Computed values

Ti(CH3CH(CH2)O)(CH3CH(CH3)O) adsorbed on Si/Ti-terminated C54-TiSi2(131) (axes a < b < c) / rev-vdW-DF2 / shortest Ti–Si bond length between adsorbate and surface 2.54 angstrom / shortest bond from adsorbate Ti to surface Ti 2.89 angstrom / shortest C–Si bond length between adsorbate and surface 1.96 angstrom / shortest O–Ti bond length between adsorbate and surface 2.02 angstrom / d_max(C-C) within the adsorbate 1.53 angstrom / r_max(Ti–O), adsorbate-internal bonds 2.00 angstrom
Ti(C6H6)(ads) on TiSi(210) (Si-term., b < c < a) / rev-vdW-DF2 / shortest Ti–Si bond length between adsorbate and surface 2.43 angstrom / shortest bond from adsorbate Ti to surface Ti 2.95 angstrom / shortest C–Ti bond length between adsorbate and surface 2.56 angstrom / r_max(Ti–C), adsorbate-internal bonds 2.38 angstrom / d_max(C-C) within the adsorbate 1.46 angstrom
Ti(OiPr)4 adsorbed on bare NiSi(010), in the setting Pnma, whose b is the shortest axis, coverage 0.44 per nm², intact / vdW-DF2 (remark: partly dissociated, with a bond stretched by over 18%; the thin slab distorts; the surface is metastable, as it has a lower form) / shortest bond from adsorbate Ti to surface Si 2.62 angstrom